FeRh2In (Fm-3m), (110) surface, 6.5 Å film by r2SCAN+rVV10 → net moment 1.14 μB per atom
Ti₄Zn (I4/mmm), neutral Ti vacancy (next to 12 Ti), 25-atom host supercell, Ti-rich regime by GGA-PBEsol → defect formation energy 2.27 eV
NbPdZn₂, (110)-oriented film, thickness ≈ 8 Å, indices referred to the ordered cell, Ta substituted for the outermost Nb by HSE → density of states within about 0.2 eV of the Fermi level 0.508 states/eV per atom
Ca₃Ru₄Ga₄ (I4̄3m), neutral antisite Ca on the Ru sublattice, 33-atom supercell, referenced to the pure elements by r2SCAN+SOC (remark: doubtful: it includes the strain energy of another functional's geometry) → defect formation energy 1.48 eV
Y3PtIn3Sn2, (10-10) film, about 13 Å thick (on the ordered crystal's own axes), with Si for the outermost Sn by r²SCAN → density of states within about 0.2 eV of the Fermi level 0.347 states/eV per atom
BaMn₂Bi₂ (1 0 0) surface (I4/mmm), t_film = 4.5 Å by HSE (remark: not the ground state) → density of states within about 0.2 eV of the Fermi level 0.414 states/eV per atom, spin polarisation near the Fermi level -41.09 %, largest spin moment on one atom 4.517 μB
TaRu₃Co₂Al₄ (Amm2), neutral Ru vacancy (next to 4 Al, 2 Co, 4 Ru and 4 Ta), 40-atom supercell, referenced to the pure elements by r²SCAN (remark: doubtful) → defect formation energy 2.09 eV
lithium manganese silicate (Pmn2₁), neutral O vacancy (site 1 of 3), supercell of 32 atoms by HSE → largest shift of a host atom 0.261 Å